Computed values

| Formula | Space group | Case | Functional | Remark | Result |
|---|---|---|---|---|---|
| La4PtPd3 | Pmm2 | neutral La vacancy (next to 3 Pd and 4 Pt), 32-atom cell, from the pure elements | SOGGA11 | doubtful: it includes the strain energy of another functional's geometry | formation energy 3.0 eV |
| WNbTa2C2 | P3m1 | (11-20)-oriented surface, 4.6 Å film | HSE06 | doubtful: it includes the strain energy of another functional's geometry | surface energy γ 3.6 J/m2 |
| V7Ge | I4/mmm | (100)-oriented surface, 4.2 Å film | vdW-DF2 | - | density of states within about 0.2 eV of the Fermi energy 1.143 states/eV per atom |
| Pb7S2Se2Te3 | P-1 | neutral Pb vacancy (next to 2 Se and 4 Te), 28-atom cell, from the pure elements | LDA | doubtful: it includes the strain energy of another functional's geometry | formation energy 2.4 eV |
| SrLi2AsH | Cmcm | neutral lithium self-interstitial, 40-atom cell, from the pure elements | PBEsol+D3(BJ) | doubtful: it includes the strain energy of another functional's geometry | formation energy 1.3 eV |
| Ti3FeS6 | P-31c | - | r2SCAN | - | density of states within about 0.4 eV of the Fermi energy 0.473 states/eV per atom; spin polarization near the Fermi level -39.57 %; largest atomic spin magnetic moment 3.434 μB |
| ordered Sc5Ag4Sn0.5Si0.5 | I4/mmm | - | PBEsol | - | formation energy -0.4 eV per atom |
| AgAuMg2 | P4/mmm | neutral magnesium vacancy, 32-atom cell | r2SCAN | - | average outward breathing displacement of the defect's nearest neighbours -0.074 angstrom; maximum host-atom displacement Δr_max 0.163 angstrom |
| WZrN2 | P-6m2 | neutral tungsten self-interstitial, 32-atom cell, from the pure elements | HSE06 | doubtful: it includes the strain energy of another functional's geometry | formation energy 3.7 eV |
| NiLaO6At | P312 | barium on the lanthanum site, 1 in 6 | r2SCAN | - | length of lattice vector a 5.302 angstrom; cell length c 5.206 angstrom; average distance from the dopant site to its 6 nearest neighbors 2.653 angstrom; relative variation of the volume per atom 0.463 % |
| RhCa2F8 | C2/m | (001)-oriented surface, 8.5 Å film | r²SCAN+D3(BJ) | - | net magnetization 0.1 μ_B/atom |
| Ga3Co4Ge | P4/mmm | - | PBEsol | - | mean atomic volume 12 Å³ per atom |
| Hg2CdSeTe2 | Imm2 | (100)-oriented surface, 11.3 Å film | HISS+SOC | - | conduction band minimum below the vacuum level 4.3 eV |
| MgSc6Ir5 | Immm | (001) surface, 20.6 Å film | HSE06 | doubtful: it includes the strain energy of another functional's geometry | surface energy γ 2.0 J/m2 |
| ZnPdNa2O4 | P2/m | - | HLE17 | - | effective mass of electrons 1.42 m₀ |
| CaMgSi2P4 | I-4 | (100) surface, 6.3 Å film | optB88-vdW | doubtful: the gap is so narrow that the bands may be crossed or inverted | calculated minimum direct energy gap 0.225 eV |